First-principles data

O12PbSnSr8 (R-3) by HSE06 hybrid DFT => calculated band gap 3.75 eV
Li10P2S12Si (P4_2mc) by DFT (PBEsol) => hole conductivity effective mass (directional harmonic mean) 2.125 m0